DFT results

| crystal | symmetry | system | method | remark | result |
|---|---|---|---|---|---|
| AlN | - | Sn dopant on an Al site (SnAl), q = -1 | r2SCAN meta-GGA | such values missed their lab check | N 1s ΔBE (initial state, defective minus perfect crystal, 3-atom average at 2.2 Å from the defect center) -0.54 eV; N 1s EB(defective) − EB(pristine) in the initial-state picture for an atom 2.7 Å from the defect centre -1.77 eV; N 1s EB(defective) − EB(pristine) in the initial-state picture for an atom 3.2 Å from the defect centre -0.25 eV; N 1s ΔBE (initial state, defective minus perfect crystal, 3-atom average at 4.8 Å from the defect center) -0.92 eV |
| aqueous [Mg(HO2)(H2O)5]⁺ | - | octahedral, singlet, ligand bound by 1 O, protonated at O; ligand, in any protonation state: peroxide | B3LYP-D4/C-PCM with 12 explicit outer waters | - | average Mg–O(ligand) bond length 2.106 Å; mean Mg–O(H2O) bond length 2.104 Å; hydrogen-bond number NHB (donor: solute, acceptor: outer waters) 10; hydrogen-bond number NHB (donor: outer waters, acceptor: solute) 4 |
| hydrogenated amorphous silicon carbonitride (SiCN:H) with 21% H (modelled as Si46N32C26H28) | - | reaction Si-N + HF → Si-F + H-N of one molecule with one Si-N bond, mean over 2 typical bonds | r2SCAN on r2SCAN+rVV10 geometries | the same calculation in r2SCAN+rVV10 missed its lab check on reaction energies; the glass is a bond-switching model; this glass's gap and easiest reactions may be those of defects; many such bonds gave no path; at some sites the attacked bond doesn't fully break | reaction energy ΔE referenced to the isolated molecule and the bare glass, negative if favorable 0.42 eV |
| wurtzite Al0.75Sc0.25N with Ga on 8.33% of the cation sites | - | (0001) film at +2% biaxial strain, one quasi-random Al32Sc12Ga4N48 cell, lowest unconstrained path found for polarization reversal in 48 formula units | HSE06 on r2SCAN+rVV10 geometries | not checked against measurements | switching barrier Eb 59.1 meV per formula unit |
| RuAl | Pm-3m | Co diffusion by exchange with a vacancy, substitutional on the Ru site, paired with V_Ru | r2SCAN meta-GGA | not checked against measurements; an upper bound; activation energies built on it missed their lab check | migration energy for three-dimensional diffusion 2.14 eV; highest transition-state energy among the impurity hops, referenced to the ground-state impurity–vacancy complex 1.82 eV |
| the bcc W(110) / 3.5 S atoms per nm² / bcc W(110) junction | - | listed from the bottom up, close-packed rows parallel | PBEsol + Landauer transport | the same calculation in r2SCAN missed its lab check on sharp joins of pure metals; an idealized interface | RA product 0.553 fΩ m²; 1 − T̄ (T̄ = mean electron transmission probability) 33.0 %; area-normalised Landauer conductance, G/A 0.5967 ×10¹⁵ S/m² |
| gaseous Al(N(CH3)2)3 | - | 10 Pa mixed with 100 Pa of N2 | ωB97M-V//PBE0-D3(BJ) | not checked against measurements | log10 of the fraction of formula units in monomeric form at equilibrium at 100 °C -7.1; log10 of the fraction of formula units in monomeric form at equilibrium at 200 °C -4.1; log10 of the fraction of formula units in monomeric form at equilibrium at 300 °C -2.1; log10 of the fraction of formula units in monomeric form at equilibrium at 400 °C -0.8 |
| CO2 adsorbed on TiN(111) terminated by a complete O layer on the sites of the next N layer | - | 1.08 intact molecules per nm² | r2SCAN+rVV10 | an idealized termination | min. nonbonded d(O···Ti), O in adsorbate, Ti in surface 3.65 Å; largest C-O bond length change, adsorbed minus free molecule 0.001 Å |
| Cl interstitial in 4:2:3 (In:Ga:Zn) amorphous In-Ga-Zn oxide | - | at a site where it rests at charge -1 as a chloride ion, with Cl bonded to Zn at 2.61 Å, In at 2.61 Å, In at 2.87 Å, In at 2.90 Å, Fermi level at the conduction band minimum, against ½Cl2 | HSE06 (relaxed in HSE06) | a learned potential made the glass; not checked against measurements; one site in one model | formation energy at charge -1 -0.47 eV |
| an isolated pair of neutral Rb and Mo atoms | - | lowest electronic state found, classical scattering by the repulsive part of the potential, by centre-of-mass energy | scalar-relativistic MP2 | not checked against measurements; less sure, as one determinant describes the pair poorly | diffusion cross section at 100 eV 4.88 Å²; diffusion cross section at 300 eV 3.07 Å²; diffusion cross section at 1000 eV 1.65 Å²; diffusion cross section at 3000 eV 0.854 Å² |
| monoclinic HfO2 | - | F–vacancy defect pair (FO–VO), charge -2, spin 1/2, on the O site with 4 Hf at a mean 2.20 Å and the O site with 3 Hf at a mean 2.08 Å, about C1 symmetry, nucleus: O with 4 Hf at 2.08 to 2.26 Å, 2.13 Å from the atom with the most spin | HSE06 hybrid DFT | - | smallest-magnitude principal value of the ¹⁷O hyperfine tensor -0.68 MHz; ¹⁷O HFC principal value Aii (second largest in magnitude) -0.95 MHz; ¹⁷O HFC principal value Aii (greatest in magnitude) -17.3 MHz; core-polarization contribution to the ¹⁷O isotropic hyperfine coupling constant 3.29 MHz |
| metal/barrier/metal stack of fcc Cu(111), 4 atomic planes of NaCl-structure TiN(001), and fcc Cu(111) | - | written from the bottom layer up, lattice-matched with 5:3:5 surface cells, strains up to 2.3%, close-packed rows misoriented by 14° at the lower interface and 14° at the upper, upper lead a twin of the lower | RPBE | the same calculation in r2SCAN missed its lab check; an idealized interface | adhesion energy per unit area at the upper Cu/TiN interface 0.74 J/m² |